We ran r2SCAN on a (101)-oriented surface of ZrMnSi in Pnma and found that its surface energy is 2.20 J/m2.

We ran r2SCAN on a (11-2)-oriented surface of CaTi2F10 in C2/m and found that its surface energy is 0.25 J/m2.

When a (332)-oriented surface of TiTe4 in P4/mcc is calculated with r2SCAN (remark: perhaps lowered by a distortion), the surface energy is 0.22 J/m2.

We ran r2SCAN on a (101)-oriented surface of Sr3AlO4F in I4/mcm (remark: may be polar) and found that its surface energy is 1.52 J/m2.